Computed values

triclinic Bi4 O11 Ta2 (space group P-1)
functional: r2SCAN
Bi-projected mean phonon frequency: 101 1/cm
Ta-projected mean phonon frequency: 175 1/cm
O-projected mean phonon frequency: 386 1/cm

rhombohedral Ba6 N6 O1 Os2 (space group R-3)
functional: r2SCAN
average phonon frequency: 217 1/cm
θ_D (from mean phonon frequency): 417 K
largest phonon band gap: 274 1/cm
zero-point vibrational energy (ZPVE): 40.4 meV/atom
specific heat at constant volume at 298 K: 0.252 J/g·K

HfMn6Ge6 (space group P6/mmm)
functional: r2SCAN
Hf-projected mean phonon frequency: 107 1/cm
Mn-projected mean phonon frequency: 237 1/cm
Ge-projected mean phonon frequency: 174 1/cm

monoclinic Mg1 S3 Si1 (space group P21/m)
functional: r2SCAN+rVV10
Mg-projected mean phonon frequency: 235 1/cm
Si-projected mean phonon frequency: 381 1/cm
S-projected mean phonon frequency: 250 1/cm

matlockite-type NdOCl
functional: r2SCAN
Nd-projected mean phonon frequency: 139 1/cm
O-projected mean phonon frequency: 418 1/cm
Cl-projected mean phonon frequency: 161 1/cm

triclinic Cr1 F6 Si1 (space group P-1)
functional: r2SCAN+U
Cr-projected mean phonon frequency: 230 1/cm
Si-projected mean phonon frequency: 561 1/cm
F-projected mean phonon frequency: 358 1/cm

trigonal C1 N2 O2 Sm2 (space group P-3m1)
functional: r2SCAN
Sm-projected mean phonon frequency: 147 1/cm
C-projected mean phonon frequency: 850 1/cm
O-projected mean phonon frequency: 428 1/cm
N-projected mean phonon frequency: 549 1/cm

rhombohedral Ge1 Mn1 O6 Ti2 (space group R3)
functional: r2SCAN+U
Mn-projected mean phonon frequency: 153 1/cm
Ti-projected mean phonon frequency: 305 1/cm
Ge-projected mean phonon frequency: 171 1/cm
O-projected mean phonon frequency: 397 1/cm

monoclinic Gd5 O12 V2 (space group C2)
functional: r2SCAN+U
Gd-projected mean phonon frequency: 139 1/cm
V-projected mean phonon frequency: 327 1/cm
O-projected mean phonon frequency: 417 1/cm

tetragonal Cd3 Te4 Zn1 (space group I-42m)
functional: r2SCAN+rVV10
Cd-projected mean phonon frequency: 96 1/cm
Zn-projected mean phonon frequency: 135 1/cm
Te-projected mean phonon frequency: 110 1/cm

orthorhombic CsCoCl3·2H2O (space group Pcca)
functional: r2SCAN+U
Cs-projected mean phonon frequency: 51 1/cm
Co-projected mean phonon frequency: 164 1/cm
O-projected mean phonon frequency: 399 1/cm
H-projected mean phonon frequency: 1664 1/cm
Cl-projected mean phonon frequency: 150 1/cm

tetragonal As1 O4 Tb1 (space group I41/amd)
functional: r2SCAN
Tb-projected mean phonon frequency: 145 1/cm
As-projected mean phonon frequency: 342 1/cm
O-projected mean phonon frequency: 462 1/cm